single adsorbed rhenium atom on bare (0001)-oriented theta-TaN terminated by its tantalum plane / RPBE (remark: the same calculation in r2SCAN+rVV10 missed its lab check on metal adatoms) / adsorption energy referenced to the isolated gas-phase atom (negative if bound): -6.248 eV
a single Nb adatom on TiN(111), with a full layer of O in the places of the next N / rev-vdW-DF2 (remark: the same calculation in r2SCAN+rVV10 missed its lab check on metal adatoms; an idealized termination) / adsorption energy referenced to the isolated gas-phase atom (negative if bound): -5.833 eV
a single Mn adatom on Cu(111) under 1.5% of biaxial tension / RPBE (remark: the same calculation in r2SCAN+rVV10 missed its lab check on metal adatoms) / adsorption energy referenced to the isolated gas-phase atom (negative if bound): -2.050 eV
Zn adatom on Al(110) / r2SCAN+rVV10 (remark: this method missed its lab check on metal adatoms) / adsorption energy referenced to the isolated gas-phase atom (negative if bound): -1.615 eV
isolated Ag adatom on graphene under 1.5% biaxial tensile strain / r2SCAN+rVV10 (remark: this method missed its lab check on metal adatoms) / adsorption energy referenced to the isolated gas-phase atom (negative if bound): -0.278 eV
single Hf adatom on clean TiC(100) / r2SCAN+rVV10 (remark: this method missed its lab check on metal adatoms) / adsorption energy referenced to the isolated gas-phase atom (negative if bound): -4.806 eV
Fe adatom on Au(100) / RPBE (remark: the same calculation in r2SCAN+rVV10 missed its lab check on metal adatoms) / adsorption energy referenced to the isolated gas-phase atom (negative if bound): -3.065 eV
a single Ag adatom on monolayer MoS2 under 3% of biaxial tension / HSE06+D3(BJ)//r2SCAN+rVV10 (remark: the same calculation in r2SCAN+rVV10 missed its lab check on metal adatoms) / adsorption energy referenced to the isolated gas-phase atom (negative if bound): -1.038 eV
single Ge adatom on clean InP(110) / PBEsol (remark: not checked against measurements) / adsorption energy referenced to the isolated gas-phase atom (negative if bound): -2.872 eV
lone Si adatom on an octahedrally coordinated (1T) PtSe2 monolayer / HSE06+D3(BJ)//r2SCAN+rVV10 (remark: not checked against measurements; the adatom is metastable, as it's lower once it enters or rearranges the surface; D3's coefficients switch near this geometry) / adsorption energy referenced to the isolated gas-phase atom (negative if bound): -2.943 eV
isolated Ag adatom on strained W(110) (in-plane εxx = εyy = −3%) / PBEsol (remark: the same calculation in r2SCAN+rVV10 missed its lab check on metal adatoms) / adsorption energy referenced to the isolated gas-phase atom (negative if bound): -3.066 eV
Al adatom on Ta(100) / r2SCAN+rVV10 (remark: this method missed its lab check on metal adatoms) / adsorption energy referenced to the isolated gas-phase atom (negative if bound): -4.537 eV